Computed values

DFT (LDA) predicts that CaMg6Y (P-6m2) (remark: doubtful: it includes the strain energy of another functional's geometry) has a ΔE_f of -0.09 eV/atom.
SCAN+rVV10 gives Al2GaAuCa (I4mm, #107) a ΔE_f of -0.74 eV/atom.
DFT-PBEsol predicts that BiAuBa2 (Fm-3m, #225) has a ΔE_f of -0.86 eV/atom.
DFT-PBEsol gives Pt8IrCo (P4/m, #83) a ΔE_f of 0.00 eV/atom.
DFT-PBEsol gives VZr2Se3Te3 (P3m1, #156) (remark: doubtful: it includes the strain energy of another functional's geometry) a ΔE_f of -0.89 eV/atom.
LAK gives Al3PSb2 (P3m1, #156) a ΔE_f of -0.31 eV/atom.
rVV10 predicts that Ti4Al2O11 (P-1, #2) has a ΔE_f of -3.09 eV/atom.
DFT-HSE06 gives AlMg3Pd4 (I4/mmm, #139) a ΔE_f of -0.92 eV/atom.
r²SCAN+rVV10 predicts that AlAgHg2Te4 (I-42m, #121) has a ΔE_f of -0.28 eV/atom.
BEEF-vdW gives AlTi2N (R-3m, #166) (remark: doubtful: it includes the strain energy of another functional's geometry) a ΔE_f of -1.07 eV/atom.
DFT-PBEsol gives RuW (P4/nmm, #129) a ΔE_f of 0.13 eV/atom.
rMS-RPBEl gives Sn3Ir3Ru3In2Mg (Imm2, #44) (remark: doubtful: it includes the strain energy of another functional's geometry) a ΔE_f of -0.15 eV/atom.
DFT-PBEsol predicts that Hg2Zn3S4Se (Imm2) has a ΔE_f of -0.54 eV/atom.
PET-MAD-S 1.6+D3(BJ) (machine-learned potential) predicts that Bi4Sb2S3 (P-3m1, #164) has a ΔE_f of -0.17 eV/atom.
DFT-PBEsol gives HfRu2P2 (I4/mmm) a ΔE_f of -0.86 eV/atom.
DFT-PBEsol gives Li2RbF3 (I4/mmm, #139) a ΔE_f of -2.84 eV/atom.
DFT-HSE06 predicts that Ta2VNb (Fm-3m, #225) has a ΔE_f of 0.06 eV/atom.
DFT-HSE06 gives nickel metasilicate (R-3, #148) a ΔE_f of -2.26 eV/atom.
optB86b-vdW predicts that Bi4ZrHf3Y4 (C2/m, #12) (remark: doubtful: it includes the strain energy of another functional's geometry) has a ΔE_f of -0.53 eV/atom.
PET-OMat-S (machine-learned potential) predicts that Ga2W5Hf (P-4m2, #115) has a ΔE_f of 0.08 eV/atom.
BEEF-vdW gives Ga3CdCa (I-4m2, #119) a ΔE_f of -0.30 eV/atom.
DFT-HSE06 predicts that SrRhP (P63/mmc) (remark: doubtful: it includes the strain energy of another functional's geometry) has a ΔE_f of -1.02 eV/atom.
MS-B86bl predicts that MoNi (P4/nmm) has a ΔE_f of 0.09 eV/atom.
rSCAN predicts that AlNaSi (P-6m2, #187) has a ΔE_f of -0.04 eV/atom.